Calculated properties

* hydroxylated m-HfO2(-111) surface (OH coverage: 2.3 nm⁻² terminal, 2.3 nm⁻² bridging), band of the bend of OH bonded to two Hf (the 5th highest in wavenumber of 5 such; one mode per cell) at the reacting site after the step O-H* + TiCl4 → O-TiCl3* + HCl, computational cell 1.3 nm² in area: GGA-PBEsol (remark: not checked against measurements; the product may have lower forms) IIR per cell (E ⊥ surface) 0.2 km/mol
* wurtzite AlN (P63mc), S on N's site next to Sc on Al's site, in its lowest form at each charge: r²SCAN (remark: not checked against measurements) (0/1+) donor level above the valence band 4.30 eV, pressure coefficient of the energy separation from the VBM up to the (+1/0) level 7 meV/GPa, pressure coefficient of EC − ε(+1/0) 35 meV/GPa
* GaP, Ti_Ga, spin magnetic moments of 0 and 1 μB in charge states +1 and 0, respectively: r²SCAN (remark: such values missed their lab check) PL FWHM (0 K, electron capture, initial charge +1) 0.14 eV, PL FWHM (0 K, hole capture, initial charge 0) 0.14 eV
* oxidative attack of aqueous H2O2, accompanied by the F⁻ ion, on the Ge–Si bond of the SiGe model cluster Ge(SiH3)2(OH)-SiH3, multi-step oxidation pathway, 3 extra explicit waters, 1 mol L⁻¹ pre-associated etchant: ωB97M-V/SMD//B3LYP-D4 (remark: this method missed its lab check) Gibbs energy of the fourth intermediate relative to the separated reactants (with the bond broken and nothing in its place, 25 °C) 31.2 kJ/mol, Gibbs energy of the fifth transition state relative to the separated reactants (Ge-O forms, O-O breaks and 3 H transfers, 25 °C) 69.5 kJ/mol, relative free energy of the product complex (PC) at 25 °C, with the sum of the isolated reactants set to zero -424.2 kJ/mol
* polar orthorhombic (Pca21) ZrO2 with Ce on 6.25% of the cation sites, (111) film at +1% biaxial strain, one quasi-random Zr30Ce2O64 cell: r²SCAN+rVV10 mean polar shift of the anions from ideal fluorite positions 0.268 angstrom
* amorphous InGaO_x (In/Ga = 1/5), O atom (bonded to 3 Ga; 2.57 Å from the defect) at interstitial H (charge -1; as H on metal; nearest metals Ga at 1.6 Å, In at 2.1 Å, Ga at 3.0 Å, Ga at 3.0 Å and Ga at 3.3 Å): HSE06 on r²SCAN geometries (remark: such values missed their lab check; a learned potential made the glass; usually not the lowest form at this charge) oxygen-17 quadrupolar coupling C_Q 4.28 MHz
* interstitial H near the interface of Al2O3 on cation-terminated In0.5Ga0.5As(001), 0.1 Å into the amorphous Al2O3 from interface 1, the upper cation-terminated (001) face of In0.5Ga0.5As against Al2O3, bonded to 1 O at charge +1, bonded to 1 O at charge -1, Fermi level at the VBM of In0.5Ga0.5As, against H2 molecules: HISS (remark: one site in one model; the H stays a proton, with its electrons on the stack's own atoms; not checked against measurements) ΔHf (q = 0) 0.58 eV, ΔHf (q = -1) 1.61 eV
* α-quartz SiO2 (P3_221), Ge_Si–S_O center, charge -1, spin 1/2, about C1 symmetry, nucleus: O with 1 Si at 1.59 Å and 1 Ge at 1.81 Å, 1.81 Å from the atom with the most spin: r²SCAN on HSE06 geometries (remark: a lower, rearranged state exists; in a test radical the isotropic part was over 25% off the all-electron value) ¹⁷O isotropic hyperfine coupling constant -37.3 MHz, electron–nuclear dipolar coupling constant T for ¹⁷O (A∥ = A_iso + 2T) -4.88 MHz
* amorphous InZnO_x (In/Zn = 2/1), O atom (bonded to 3 In and 1 Zn at 2.07 to 2.16 Å), sample 5, generated by quenching, no defect introduced: r²SCAN with semicore states (remark: such values missed their lab check; a learned potential made the glass) oxygen-17 quadrupolar coupling C_Q -2.14 MHz
* Mo (Im-3m), Ru randomly substituted for Mo, 12.0 for every 100 atomic sites of the perfect crystal: r²SCAN on PBEsol geometries estimated relative weight of Mo states in the Fermi-level PDOS 79 %, estimated relative weight of Ru states in the Fermi-level PDOS 21 %
* Zn2SnO4 (P4122) with Zr on 25% of the Sn sites (3.1×10²¹ cm⁻³), periodic array of neutral dopants, at the undoped r2SCAN lattice, no spin-orbit coupling: LAK on r²SCAN geometries (remark: not checked against measurements) mean energy of the Zr d level in the conduction band relative to the VBM 5.33 eV, lower edge of the Zr d level in the conduction band relative to the VBM 4.60 eV, maximum energy of the Zr d band within the conduction band (VBM = 0) 5.87 eV, electron filling of the zirconium d level resonant with the conduction band 0.0 %, proportion of the zirconium d level in the conduction band residing on zirconium 67 %
* the aqueous cleavage of the Si-Si bond of SiH2-Si on an edge of a ten-atom cage cut from silicon and capped with H, as on a (100) face (a cluster model of silicon) by HF2⁻ with NH4⁺, 3 further explicit waters, etchant at 1 mol/L, its parts already together, associative path: ωB97M-V/SMD//B3LYP-D4 (remark: this method missed its lab check; no saddle was found, so a constrained structure stands in for it) electronic energy change from the separated reactants to the second transition state, in which the Si–Si bond is cleaved 51.8 kJ/mol
* dissociation of adsorbed MoOCl4 into adsorbed MoCl4 and O on the Cl-covered, Si-terminated Mo3Si(110) surface (7.4 Cl nm⁻²), slab area 1.35 × 10⁻¹⁴ cm² per cell: harmonic transition-state theory on r²SCAN+rVV10//rev-vdW-DF2 (remark: the same calculation in rev-vdW-DF2 missed its lab check on clean surfaces' barriers; the layer rearranges into a higher form than its reference, and a lower one may exist; any barrier to entering the layer is left out; may be too fast, as any rise to the separated fragments isn't counted) decadic logarithm of the reactive sticking coefficient at 300 °C in the absence of blocking by the layer -5.8
* bulk crystalline BaF2 (Fm-3m), etch reaction BaF2(s) + NH3(g) → BaF2(NH3)(g): rev-vdW-DF2//r²SCAN+rVV10 (remark: only r2SCAN+rVV10 has a lab check's verdict) overall reaction energy per removed atom 3.03 eV
* the aqueous reaction Br2 + Zn(OH)(TeH)(H2O)2 → TeHBr + ZnBr(OH)(H2O)2, undissociated molecules at 1 mol/L in pure water, no explicit solvent: PBE0-D3(BJ)/SMD//B3LYP-D4 (remark: checked against only a few measurements) free energy of reaction ΔGr (T = 25 °C) -164.0 kJ/mol
* Si(111), with one H on each top Si atom, etch step (*Si)Si(OH)3 + H(g) → *Si• + SiH(OH)3(g) (H• breaking the last Si-Si back bond), 1.15 nm² cell: r²SCAN+rVV10 (remark: this method missed its lab check on barriers; a lower path may exist; a state is metallic, and so sensitive to the k-mesh; semilocal DFT tends to lower or remove radicals' barriers) ΔETS vs. isolated reactants 0.48 eV
* amorphous In-Ga-Zn oxide (In:Ga:Zn = 2:1:2), O atom (of a hydroxyl; neighbours Zn at 1.96 Å (which has 4 O), Zn at 1.96 Å (4 O), Zn at 2.19 Å (5 O); H at 0.978 Å; 0.98 Å from the defect) at interstitial H (charge +1; as a hydroxyl; nearest metals Zn at 2.4 Å, Zn at 2.5 Å, Zn at 2.5 Å, In at 2.6 Å and In at 3.0 Å): r²SCAN with a full core hole (remark: such values missed their lab check; a learned potential made the glass; includes a lasting rearrangement of the glass) shift in the O K-edge absorption threshold with respect to the same atom without the defect 1.78 eV, O K-edge XANES centroid shift (same atom, with defect minus without) 1.00 eV
* interstitial H in a non-crystalline In-Ga-Zn mixed oxide (In:Ga:Zn = 10:1:1 by moles of metal), Fermi level at the conduction band edge, relative to ½H2: DD-PBE0 (remark: a learned potential made the glass; not checked against measurements) standard deviation σ of the site-resolved formation energies at charge -1 (hydridic H only at charge -1) 0.45 eV
* amorphous phase of In-Ga-Zn-O with 1:1:2 cation stoichiometry, O atom (bonded to 2 In, 1 Ga and 1 Zn; 3.11 Å from the defect) at an O vacancy (charge 0; the missing O was bonded to 1 In, 1 Ga and 2 Zn; nearest metals Zn at 1.8 Å, In at 1.9 Å, Zn at 1.9 Å, Ga at 2.5 Å and Zn at 3.4 Å): HSE06 on r²SCAN geometries (remark: such values missed their lab check; a learned potential made the glass) oxygen-17 quadrupolar coupling C_Q -2.25 MHz
* second transition state in the aqueous cleavage of the Si-O bond of Si(CH3)2-O in the ring Si(CH3)2O(SiH2O) (a cluster model of a low-k organosilicate) by acid hydrolysis with H3O⁺, 3 further explicit waters, etchant at 1 mol/L, associative path; at this point: Si-O breaks and H transfer: B3LYP-D4/C-PCM distance between the central Si and the leaving O 2.011 angstrom, imaginary-mode frequency νi (magnitude) 485 cm^-1
* Si vacancy near the HfO2/Si(001) interface, 3.0 Å into the Si from interface 2, the lower (001) face of Si against HfO2, at a site bonded to 4 Si: HSE (remark: one site in one model) net magnetic moment (spin only) in charge state +2 0.00 μB, minimum Si–Si distance across the vacancy (q = +2) 2.58 angstrom
* GaN, Mg_Ga–Mn_Ga center, charge +1, spin 1, about Cs symmetry, nucleus: Ga with 4 N at 1.93 to 2.05 Å, 3.19 Å from the atom with the most spin: r²SCAN on HSE06 geometries (remark: the isotropic part lacks core polarization; in a test radical the isotropic part was over 25% off the all-electron value) isotropic hf interaction constant a of ⁶⁹Ga 27.2 MHz, axial hyperfine coupling constant b of ⁶⁹Ga (with A∥ = a + 2b) 1.80 MHz
* H-transfer step from adsorbed CCHCHCHO to the Pt(111) surface, CCHCHCHO* → CCHCHCO* + H*: rev-vdW-DF2 length of the breaking C-H bond in the transition state 1.56 angstrom, rigid-slab imaginary frequency at the first-order saddle point, given as a positive number 619 cm^-1, net charge on the adsorbate at the saddle point (Bader partitioning) -0.17 e, ZPE difference between transition state and initial state -0.14 eV
* amorphous MgAl2O4 network, one N2 molecule, min.-energy site, 1 cell, d(center–nearest atom) = 1.59 Å in pristine glass, min. contact d(N···Mg) = 2.27 Å: rev-vdW-DF2 on r²SCAN+rVV10 geometries (remark: not checked against measurements; a learned potential made the glass; bonds of the glass change) solution energy (relative to the free gas, negative if bound) 1.02 eV